Computed values

Ir3Pt in Pmmn, (001) surface, 10.9 Å film by MACE-MPA-0 (machine-learned potential) => surface energy 3.03 J/m^2
orthorhombic PtSi(010) surface in Pnma, #62, film thickness 3.6 Å by PET-OMat-S (machine-learned potential) => surface energy 1.07 J/m^2